Simulation summary

Co₂AuSe₄ [I4₁/amd, tetragonal], neutral gold vacancy, 28 atoms per supercell, pure elements as reference by MS1 (remark: doubtful: it includes the strain energy of another functional's geometry) → formation energy 0.54 eV
MgZn₂S₃ (100) surface [Cmc2₁, orthorhombic], 17.4 Å thick film by PBEsol+U → electron affinity 3.70 eV
GaAl₃N₂P₂ [Cm, monoclinic] by PET-OMAD-S (machine-learned potential) (remark: without LO-TO splitting) → highest zone-center phonon frequency 652 cm-1
Sr₃SnGe₂F₁₈ [Immm, orthorhombic] by PBEsol → calculated band gap 5.78 eV
NbW₄S₅Se₅, nanosheet by r2SCAN+SOC (remark: doubtful) → work function 5.62 eV
B1 BaO, cerium atom occupying a barium lattice site, 6.25% Ce-doped by DD-r2SCANH (remark: doubtful: the moment doesn't fit the electron count, so bands are partly filled on this k-mesh) → calculated widest gap near the Fermi level 2.416 eV, calculated gap between filled and empty levels 0.000 eV, net spin moment of the cell 1.25 μB, largest spin moment on one atom 0.957 μB; vs experimental value: undoped BaO (rocksalt, Fm-3m): band gap = 4.0 eV
In₃Ga₂As₅ (100) surface [C2, monoclinic], 18.7 Å thick film by r2SCAN+D3(BJ) → calculated smallest direct gap 1.029 eV
Al2O3 [P21/c], (010) surface, 12.0 Å film by SevenNet-0 (machine-learned potential) → surface energy 1.08 J/m2; vs experimental value: Al2O3 (phase not stated): mean surface energy = 0.905 J/m² (face)
HfS₂, titanium atom occupying a hafnium lattice site in a sheet, 6.25% Ti-doped by rev-vdW-DF2 → calculated widest gap near the Fermi level 1.051 eV, calculated gap between filled and empty levels 1.051 eV
MgSnSi₂O₆ [R3, rhombohedral], nanosheet, 3-layer stack by r2SCAN+D3(BJ) (remark: doubtful) → ionization energy 2.78 eV
Ga2AlNAs2 [Cm], (010) surface, 7.5 Å film by HSE06 → calculated smallest direct gap 2.096 eV
Y₆ZnTe₃S₂ [C2/m, monoclinic], phosphorus atom occupying a sulfur lattice site, 1 in every 6 substituted by r2SCAN → substitution energy 0.62 eV
OsAl, thin (110)-oriented layer, ca. 11 Å thick, outermost osmium exchanged for ruthenium by WC → work function 4.80 eV
Sc4ZrZn [P4/mmm], (110) surface, 9.1 Å film by vdW-DF-C09 → density of states within about 0.2 eV of the Fermi level 1.432 states/eV per atom
V₂Co₃NiSi₆ [R3m, rhombohedral], neutral vanadium-on-silicon antisite (site 6 of 6), 36 atoms per supercell, pure elements as reference by r2SCAN → formation energy 1.98 eV
NaFeGe₂O₆ pyroxene (001) surface, 5.3 Å thick film by PBEsol (remark: not the ground state) → largest spin moment on one atom 3.666 μB